Computed values

MP2 (PySCF) run on reaction in which F(H3SiO)2Si–CF3 eliminates CF2 finished: activation energy barrier = 1.370 eV, ΔE = 0.655 eV
OrbMol (a learned potential, on PBE0 structures) run on process in which HF and CH3OH jointly react with H2FSi-OH finished: activation energy barrier = -0.372 eV, ΔE = -0.387 eV